HfH(NH2)* on Hf/N-terminated HfN(100) / rev-vdW-DF2 / shortest adsorbate-to-substrate Hf–N bond distance 2.05 Å / minimum Hf(ads)-Hf(surf) bond distance 3.07 Å / shortest adsorbate-to-substrate H–Hf bond distance 2.03 Å / shortest adsorbate-to-substrate N–Hf bond distance 2.33 Å / r(Hf–H) within the adsorbate 2.03 Å / r(Hf–N) within the adsorbate 2.17 Å